HfPd2Sn, (110)-oriented film, thickness ≈ 9 Å, Zr substituted for the outermost Hf; LDA; work function 4.32 eV
(10-10)-oriented Pt2PdTe6 surface [No. 162], 12.1 Å thin film; HSE06; work function 4.94 eV
(0001)-oriented Cr3N2 surface [No. 167], 9.4 Å thin film; PBEsol; work function 5.69 eV
(101)-oriented Ga8Sn surface [No. 139], 8.0 Å thin film; PBEsol; work function 4.20 eV
RuRh4 [I4/m], (001) surface, 5.7 Å film; r2SCAN; work function 4.87 eV
(110)-oriented TaRh2Ga surface [No. 123], 8.1 Å thin film; PBEsol; work function 4.61 eV
ScHfAg, (001)-oriented film, ~12 Å slab cut parallel to the {001} planes of the tetragonal parent structure; r2SCAN; work function 3.77 eV
(100)-oriented Sc2Ti2Sn2O surface [No. 139], 4.1 Å thin film; LDA; work function 3.60 eV
(001)-oriented Y2Al3Si2 surface [No. 12], 6.4 Å thin film; mBEEF; work function 3.57 eV
NbInS2, (11-20)-oriented film, thickness ≈ 8 Å, Ta substituted for the outermost Nb; vdW-DF3-opt1; work function 4.32 eV
(100)-oriented In2Te surface [No. 63], 6.5 Å thin film; PBEsol; work function 4.11 eV
(010)-oriented AgGa4Al3 surface [No. 12], 4.3 Å thin film; r2SCAN+SOC; work function 4.49 eV